transition-state theory on r2SCAN+rVV10 gives one Kr atom in amorphous-phase AlN (in a ring of 6 Al and 6 N atoms at the bottleneck of a single cell, with a closest contact of 2.47 Å (Kr–Al), centered 1.61 Å from the nearest atom in the unperturbed amorphous structure) (remark: not checked against measurements; a learned potential made the glass; bonds of the glass change; a lower path may be missing; uncertain by an order of magnitude or more; a real film may be far more permeable) a cell-specific log10 permeability (mol/(m s Pa), dilute gas, T = 25 °C) of -170.4, a cell-specific log10 permeability (mol/(m s Pa), dilute gas, T = 200 °C) of -112.8 and a cell-specific log10 permeability (mol/(m s Pa), dilute gas, T = 400 °C) of -83.6. ωB97X-D3(BJ) gives the transition state of the gas-phase protolysis SiCl4 + CH3OH → SiCl3OCH3 + HCl (singlet path) a bond-breaking Si···Cl distance of 2.57 Å, a MBO of the breaking Si–Cl bond of 0.53, a bond-breaking H···O distance of 1.09 Å, a MBO of the breaking H–O bond of 0.59, a forming Si–O bond length of 1.75 Å and a Mayer bond order (MBO) of the Si–O bond being formed of 0.87. transition-state theory with Eckart tunneling on ωB97M-V//ωB97X-D3(BJ) gives the metathesis reaction MoF6 + Si2H6 → MoHF5 + SiH3SiH2F in the gas phase (remark: not checked against measurements) a log10 of the bimolecular rate constant in cm³/(molecule·s) at 100 °C (high-pressure limit) of -26.7, a log10 of the bimolecular rate constant in cm³/(molecule·s) at 200 °C (high-pressure limit) of -24.0, a log10 of the bimolecular rate constant in cm³/(molecule·s) at 300 °C (high-pressure limit) of -22.2 and a log10 of the bimolecular rate constant in cm³/(molecule·s) at 400 °C (high-pressure limit) of -21.0. HSE06 on r2SCAN+rVV10 geometries gives o-HfO2 (Pca2₁, polar) (+1% biaxially strained (001) film, homogeneous polarization reversal along the T-phase path) (remark: not checked against measurements) an activation barrier for ferroelectric switching of 83.3 meV per formula unit. r2SCAN molecular dynamics gives a recoiling N atom in Si3N4 (β-Si3N4 structure, on a threefold axis, bonded to 3 Si, 182-atom cell at 0 K, kicked about 3° off [-1010], 50° from pointing at a bonded neighbour, on a line that passes 1.3 Å from the Si atom 1.1 Å ahead) a max. PKA displacement (E_PKA = 24.8 eV) of 3.13 Å. CCSD(T)//PBE0-D3(BJ) gives the gas-phase reaction TeI2 + NH3 → TeI(NH2) + HI (remark: not checked against measurements) a ΔH(298 K) of reaction of 81.9 kJ mol⁻¹. r2SCAN+rVV10//rev-vdW-DF2 predicts that the reaction NH2NH* → NH2* + NH* on Mo(110) (remark: not checked against measurements) has a ΔrE for separately adsorbed species of -2.47 eV. DFT (r2SCAN) predicts that zinc blende AlN with Sc on 25% of the cation sites (stress-free, one quasi-random Al36Sc12N48 cell) (remark: not checked against measurements) has a relative energy (wurtzite phase = 0) of 110.2 meV per formula unit. DFT (r2SCAN) gives Al substituting for Ga next to the O vacancy in monoclinic InGaZnO4 (IGZO) [P2/m] (host with row-type Ga–Zn order, defect in charge state 0 on the O site (neighbors: 2 Ga at 1.88–2.15 Å, 2 Zn at 1.97 Å)) (remark: the vacancy's electrons may be shared out unevenly) a QTAIM charge of a single O atom 1.8 Å away from the defect centre of -1.46 e, an avg. Bader charge (2 O sites, 1.9 Å from defect center) of -1.45 e, a QTAIM charge of a single Ga atom 2.2 Å away from the defect centre of 1.30 e, an avg. Bader charge (2 Zn sites, 2.3 Å from defect center) of 1.02 e, a QTAIM charge of a single O atom 3.0 Å away from the defect centre of -1.45 e and an avg. Bader charge (2 Ga sites, 3.4 Å from defect center) of 1.92 e. rev-vdW-DF2//r2SCAN+rVV10 predicts that the etch step (*O)Si(OH)3 + H2O(g) → *OH + Si(OH)4(g) (H2O breaking the last Si-O back bond; once the site has reacted with 2 H2O) on a-SiO2 with 4.1 surface OH sites per nm² (reaction site: Si, initial bonds to O: 1.62, 1.63, 1.63 and 1.63 Å, bond broken: 1.63 Å, cell area: 1.45 nm²) (remark: not checked against measurements; one patch of a glass that a learned potential made; one site of one small amorphous model; the surface is metastable, as it has a lower form) has an E_ads = E(surface + reactant) − E(surface) − E(reactant) of -0.65 eV, a reaction energy from separated reactants to separated products of 0.70 eV, a reaction energy ΔEr (free reactants to adsorbed products, desorption excluded) of -0.02 eV and an E_des of the gaseous product of 0.73 eV. r2SCAN+rVV10 gives an m-ZrO2 (100) slab in vacuum (P21/c, 6 cation layers) (pristine surfaces, ε_biaxial = -3%) (remark: not checked against measurements) a mean effective coordination number CN_eff for cation plane 1 from the top surface and its counterpart from the bottom surface of 5.5, a mean effective coordination number CN_eff for cation plane 2 from the top surface and its counterpart from the bottom surface of 6.8 and a mean effective coordination number CN_eff for cation plane 3 from the top surface and its counterpart from the bottom surface of 6.8. r2SCAN+rVV10 gives polar orthorhombic (Pca21) Hf0.5Zr0.5O2 with Nb on 12.5% of the cation sites and N on 6.25% of the anion sites (stress-free, one quasi-random Hf14Zr14Nb4O60N4 cell) (remark: not checked against measurements) a Hill-averaged bulk modulus of 219 GPa and a G_VRH of 114 GPa.